Calculated properties

r2SCAN molecular dynamics gives one impact of a neutral 15 eV Ar atom on W(110) surface, bare before 14.2 F per nm² were added (incident along the normal, on a line that passes 1.68 Å from F 1.6 Å above the top and 1.37 Å from F 1.3 Å above the top, slab at 0 K, depths below the host's highest atom, negative above it) (remark: one trajectory, not a mean) a potential energy gained by the system at time 71.4 fs of 7.80 eV, a potential energy gained by the system at time 87 fs of 7.46 eV, a potential energy gained by the system at time 101.1 fs of 6.74 eV, a potential energy gained by the system at time 114.6 fs of 5.97 eV, a potential energy gained by the system at time 127.9 fs of 6.14 eV and a potential energy gained by the system at time 169.4 fs of 3.98 eV.
r2SCAN molecular dynamics gives the recoil ejection of Cl from the surface of initially bare amorphous InGaZnO4, then modified (added HCl: 0.9 per nm²) (kick along the outward normal to the Cl atom, which has 2 Cl-Zn bonds to the surface and is outermost, 1.16 nm² cell at 0 K, one trajectory after a recoil of 4.865 eV) (remark: the fragment may still share charge with the slab where its flight was stopped; a learned potential made the glass) a potential energy gained by the system at time 10.3 fs of 0.65 eV, a potential energy gained by the system at time 22.3 fs of 1.72 eV, a potential energy gained by the system at time 34.3 fs of 2.54 eV, a potential energy gained by the system at time 50.8 fs of 3.22 eV, a potential energy gained by the system at time 68.8 fs of 3.58 eV and a potential energy gained by the system at time 89.8 fs of 3.66 eV.
r2SCAN molecular dynamics predicts that one impact of a neutral 50 eV Ar atom on F-exchanged α-quartz SiO2(0001) (9.7 geminal silanols per nm², 6.3 OH→F exchanges per nm²) (incident along the normal, on a line that passes 0.42 Å from F at the top and 1.70 Å from H 0.1 Å below the top, slab at 0 K, depths below the host's highest atom, negative above it) (remark: the total energy wasn't well conserved; one trajectory, not a mean) has a potential energy gained by the system at time 250.8 fs of 18.21 eV and a potential energy gained by the system at time 454.1 fs of 11.19 eV.
r2SCAN molecular dynamics gives one impact of a neutral 25 eV Xe atom on single layer of MoS2 (incident along the normal, aimed at a point 0.1 Å from the highest Mo atom, on a line that passes 1.77 Å from S at the top and 1.80 Å from S at the top, slab at 0 K, depths below the host's highest atom, negative above it) (remark: one trajectory, not a mean) a potential energy gained by the system at time 111.6 fs of 18.98 eV, a potential energy gained by the system at time 196.6 fs of 18.57 eV, a potential energy gained by the system at time 230.5 fs of 14.51 eV, a potential energy gained by the system at time 255.4 fs of 12.84 eV, a potential energy gained by the system at time 303.7 fs of 12.90 eV and a potential energy gained by the system at time 346.1 fs of 11.53 eV.
r2SCAN molecular dynamics predicts that the recoil ejection of F from the surface of initially bare Al(100), then modified (added F: 6.3 per nm²) (kick along the outward normal to the F atom, which has 1 F-Al bond to the surface and is outermost, 1.27 nm² cell at 0 K, one trajectory after a recoil of 8.199 eV) has a potential energy gained by the system at time 6.16 fs of 1.84 eV, a potential energy gained by the system at time 13.51 fs of 3.81 eV, a potential energy gained by the system at time 21.03 fs of 5.04 eV, a potential energy gained by the system at time 32.28 fs of 6.13 eV, a potential energy gained by the system at time 45.99 fs of 6.55 eV and a potential energy gained by the system at time 58.79 fs of 6.53 eV.
r2SCAN molecular dynamics predicts that the recoil ejection of Si2HF3 from the surface of H-covered Si(111) (one H on each first-layer Si) after incorporating 2.6 HF units per nm² of surface (kick along the outward normal to the group Si2HF3 as a whole, which has 2 Si-Si bonds to the surface and whose Si lies 2.96 Å below the highest atom, 1.15 nm² cell at 0 K, one trajectory after a recoil of 15.97 eV) has a potential energy gained by the system at time 10.3 fs of 0.67 eV, a potential energy gained by the system at time 20.8 fs of 1.87 eV, a potential energy gained by the system at time 31.3 fs of 3.07 eV, a potential energy gained by the system at time 41.8 fs of 4.27 eV, a potential energy gained by the system at time 55.3 fs of 5.72 eV and a potential energy gained by the system at time 67.3 fs of 6.61 eV.
r2SCAN molecular dynamics gives one impact of a neutral 50 eV Ar atom on rearranged form of amorphous Si3N4 with F and NH (incident at 55° from the normal, on a line that passes 0.90 Å from H 0.7 Å above the top and 0.89 Å from N at the top, slab at 0 K, depths below the host's highest atom, negative above it) (remark: one trajectory, not a mean; a learned potential made the glass) a potential energy gained by the system at time 22.6 fs of 14.90 eV, a potential energy gained by the system at time 28.7 fs of 13.38 eV, a potential energy gained by the system at time 63.4 fs of 25.44 eV, a potential energy gained by the system at time 100.7 fs of 25.18 eV, a potential energy gained by the system at time 131.2 fs of 24.27 eV and a potential energy gained by the system at time 173.2 fs of 21.67 eV.
r2SCAN molecular dynamics predicts that one impact of a neutral 15 eV Ar atom on clean MgO(100) surface (incident along the normal, on a line that passes 1.09 Å from O at the top and 1.11 Å from Mg at the top, slab at 0 K, depths below the host's highest atom, negative above it) (remark: the total energy wasn't well conserved; one trajectory, not a mean) has a potential energy gained by the system at time 207.8 fs of 5.52 eV.
r2SCAN molecular dynamics predicts that the recoil ejection of Mo from the surface of S/Mo(100) at a coverage of 10.1 atoms/nm² (kick along the outward normal to the Mo atom, which has 9 Mo-Mo and 4 Mo-S bonds to the surface and lies 1.56 Å below the highest atom, 0.79 nm² cell at 0 K, one trajectory after a recoil of 11.1 eV) has a potential energy gained by the system at time 107.43 fs of 7.14 eV, a potential energy gained by the system at time 132.28 fs of 7.79 eV, a potential energy gained by the system at time 157.76 fs of 8.31 eV, a potential energy gained by the system at time 187.49 fs of 8.69 eV and a potential energy gained by the system at time 221.46 fs of 8.33 eV.
r2SCAN molecular dynamics predicts that the recoil ejection of Ti from the surface of surface obtained by adding 11.2 O atoms per nm² to the bare (100) face of TiN (kick along the outward normal to the Ti atom, which has 1 Ti-N and 4 Ti-O bonds to the surface and lies 0.42 Å below the highest atom, 0.71 nm² cell at 0 K, one trajectory after a recoil of 23.52 eV) has a potential energy gained by the system at time 5.61 fs of 1.65 eV, a potential energy gained by the system at time 11.52 fs of 4.09 eV, a potential energy gained by the system at time 16.82 fs of 6.65 eV, a potential energy gained by the system at time 24.06 fs of 10.57 eV, a potential energy gained by the system at time 32.76 fs of 13.20 eV and a potential energy gained by the system at time 41.44 fs of 13.65 eV.